Crystal; Symmetry; Case; Functional; Remark; Result
Na6MgS4; P63mc; S vacancy, site 2b at 1/3 2/3 0.06; r2SCAN with HSE06 band edges; further charges may be stable; "(+2/+1) thermodynamic transition level above the valence band edge 1.89 eV; (+2/+1) thermodynamic transition level below the conduction band edge 1.67 eV; (+1/0) thermodynamic transition level above the valence band edge 2.62 eV; (+1/0) thermodynamic transition level below the conduction band edge 0.94 eV"
low quartz (silica); -; Cu-Zr pair (Cuᵢ–Zr_Si); hybrid DFT (HSE06); shallow levels aren't counted; maximum stable defect charge q 2 e
wurtzite AlN; P63mc; Hf on Al's site next to O on N's site; PBE0; -; "(+2/+1) thermodynamic transition level above the valence band edge 4.37 eV; (+1/0) thermodynamic transition level above the valence band edge 4.58 eV; (0/-1) thermodynamic transition level above the valence band edge 5.25 eV; (-1/-2) thermodynamic transition level above the valence band edge 5.63 eV"
Cu₂GeTe₃ (copper germanium telluride); Imm2, #44; (011) facet, half a layer of Cu termination above Te; r2SCAN+rVV10; -; "averaged surface energy E_surf 0.56 J/m2; mean tensile surface stress τ (in-plane average) 0.0 N/m"
CsCl-type YIn(111) surface; -; Y termination above In; DFT (r2SCAN); -; E_vac − EF 2.67 eV
Cs2BeF4; P21/c; F vacancy, site 4e at 0.03 0.66 0.42; r2SCAN with HSE06 band edges; -; "number of unpaired electrons in the +1 charge state 0.00; number of unpaired electrons in the 0 charge state 1; number of unpaired electrons in the -1 charge state 0.00"
orthorhombic lanthanum gallate(100) surface; Pnma, #62; O termination above LaGaO; DFT (r2SCAN); -; "offset of occupied surface levels above the VB edge 0.28 eV; surface LUMO depth below the bulk conduction band minimum 0.81 eV; scalar surface stress ½ Tr f (positive if tensile) 1.5 N/m"
Suzuki phase Na₆CdCl₈; -; Ag replacing Cd (Ag_Cd), at the defect's most favorable μ limit; r2SCAN with HSE06 band edges; further charges may be stable; formation energy for EF in the middle of the band gap 0.50 eV
C22H24CuN4O4; P-1; (010) surface, ending in H (out of C2H) over CH2, 2 C (out of C2H) and H; r2SCAN+rVV10; -; shift of the outer H atoms toward the vacuum, relative to the slab midplane 0.01 angstrom
silver copper gallium selenide (AgCuGa₂Se₄); I4̄, #82; Se vacancy (V_Se), at the defect's most favorable μ limit; r2SCAN with HSE06 band edges; -; "E_f(q = +2, EF = E_VBM) 1.17 eV; E_f(q = +1, EF = E_VBM) 2.20 eV; E_f(q = 0, EF = E_VBM) 1.55 eV; E_f(q = -1, EF = E_VBM) 2.75 eV; E_f(q = -2, EF = E_VBM) 4.30 eV"
rock-salt TiN; Fm-3m; dilute O solute on N's site; DFT (r2SCAN); -; "solution energy at the solubility limit 0.03 eV; relaxation volume ΔV_rel 1.0 Å³ per solute atom"
barium vanadium oxide (Ba₂V₃O₉); P2₁, #4; (001) facet, O termination above BaO; DFT (r2SCAN); -; shift of the outer O atoms toward the vacuum, relative to the slab midplane 0.04 angstrom